formula	symmetry	method	remark	result
ErAgPb	P-62m, No. 189	DFT (r2SCAN)	-	ρλ along the worst axis 132 ×10⁻¹⁶ Ω m²
TlAgCa2Cl6	R3	r2SCAN + SOC	-	spin-splitting energy ΔE (VB) 28 meV; spin splitting ΔCB 11 meV; conduction band spin splitting parameter αc 0.20 eV Å
ReI3	P21/m	r2SCAN+rVV10 shifted to the HSE06 gap	-	RI at 589 nm (vibration direction 25° from a) 2.71; refractive index (589 nm, 45° from c) 3.24; RI at 589 nm (along b) 3.29
Ag4Al3	C2/m	DFT (r2SCAN)	-	interband ε2 at 0.5 eV 80; interband ε2 at 0.75 eV 63; interband ε2 at 1 eV 67; interband ε2 at 1.25 eV 46; interband ε2 at 1.5 eV 31; interband ε2 at 2 eV 19
CaAu8Sn2	Immm, No. 71	DFT (r2SCAN)	-	N(EF) with SOC 0.31 per eV per atom
Pb2EuAl3O8	Pn-3m	DFT (r2SCAN)	-	fully spin-polarised energy range at the top of the valence band 0.30 eV; onset of opposite-spin states above the bottom of the conduction band 2.53 eV
Mg4PtAu2	R-3m	DFT (r2SCAN)	-	elastic shear modulus 39.2 GPa; Young's modulus 102 GPa; ν 0.30; mass density 8.80 g/cm^3; bulk modulus B 82.5 GPa; Ranganathan–Ostoja-Starzewski anisotropy index 0.10
LaPdPtIn	R3m, No. 160	DFT (r2SCAN)	-	zz component of the La electric-field-gradient tensor in its principal axis system -9.08 ×10²¹ V/m²; asymmetry parameter η of the La EFG tensor 0.00; La NQCC (absolute value) 45.2 MHz; highest pure quadrupole resonance frequency of lanthanum 9.69 MHz; zz component of the Pd electric-field-gradient tensor in its principal axis system 9.24 ×10²¹ V/m²; asymmetry parameter η of the Pd EFG tensor 0.00
Ni3RhPt3	R-3	DFT (r2SCAN)	-	Ni local moment 1.00 μB; Rh local moment 0.97 μB; Pt local moment 0.40 μB
Co3Nb(PO4)4	Pm, No. 6	r2SCAN+U	-	average Bader volume per Co atom 9.3 Å³; average Bader volume per Nb atom 9.4 Å³; average Bader volume per P atom 2.8 Å³; average Bader volume per O atom 14.8 Å³
SrCaAs2O7	P-1, No. 2	r2SCAN shifted to the HSE06 gap	-	long-wavelength limit of the optical refractive index n∞ 1.72; high-frequency dielectric constant 2.97; RI at 589 nm 1.74; optical anisotropy Δn in the long-wavelength limit 0.017; birefringence at a wavelength of 589 nm 0.017; Vd 54
NaDyIn2Cl6	R3, No. 146	r2SCAN+rVV10	4f levels left out	E_above_hull 25 meV/atom; mass density 3.67 g/cm^3
Cs2CeAsS3Cl2	Pnma	hybrid DFT (HSE06)	-	calculated band gap 3.02 eV
SrPd4Te2	P42/mnm	DFT (r2SCAN)	-	V/N 20.5 Å^3/atom
RbCoAsCl6	C2, No. 5	hybrid DFT (HSE06)	-	calculated band gap 3.73 eV
C10H8B2N4F4	C2/m, No. 12	r2SCAN+rVV10	-	electron effective mass in a direction tilted 3 degrees from the a axis 0.46 m0; electron mass parallel to the b-axis 2.5 m0; me* at 3° from the ab-plane normal 4.9 m0
La2Pd4AuGe3	P-4m2, No. 115	DFT (r2SCAN)	-	L* (CIELAB colour) 75; a* -1; b* (CIELAB color) 5; CIELAB chroma C* 5
A-site-ordered spinel LiInCr4S8	-	DFT (r2SCAN)	-	average chromium spin moment with its induced spin polarisation included 3 μB
BaHf(AsO4)2	C2/m, No. 12	r2SCAN shifted to the HSE06 gap	-	long-wavelength limit of the optical refractive index n∞ 1.72; high-frequency dielectric constant 2.97; RI at 589 nm 1.74; optical anisotropy Δn in the long-wavelength limit 0.043; birefringence at a wavelength of 589 nm 0.044; Vd 53
ordered InSb0.75As0.25	P-43m, No. 215	r2SCAN+rVV10	-	formation energy per atom -0.23 eV/atom
KFeS2	C2/c, No. 15	DFT (r2SCAN)	-	elastic constant C44 5.6 GPa; elastic constant C55 16.7 GPa; elastic constant C66 10.5 GPa; elastic constant C15 -2.4 GPa; elastic constant C25 -2.0 GPa; elastic constant C35 -9.2 GPa
BeAl2Se4	I-4, No. 82	DFT (r2SCAN)	-	elastic shear modulus 33.3 GPa; Young's modulus 82.2 GPa; ν 0.23; mass density 4.01 g/cm^3; bulk modulus B 51.3 GPa; Ranganathan–Ostoja-Starzewski anisotropy index 0.73
Dy2Pd2Pb	P4/mbm, No. 127	DFT (r2SCAN)	-	real part of the dielectric function at 633 nm 0.22; absorptive part ε2 of the complex permittivity for 633 nm light 18
Sr3Ce2HfN6	C2/m, No. 12	DFT (r2SCAN)	-	avg. Bader charge (Sr) 1.42 e; avg. Bader charge (Ce) 1.99 e; avg. Bader charge (Hf) 2.35 e; avg. Bader charge (N) -1.77 e